With LAK on r2SCAN geometries, we obtain for an O atom (bonded to 1 Ga and 3 Zn at 1.81 to 2.23 Å) in amorphous 1:1:4 indium-gallium-zinc oxide (undefected host, quenched structure no. 1) (remark: such values missed their lab check; a learned potential made the glass) a ¹⁷O quadrupolar coupling constant C_Q of -2.12 MHz.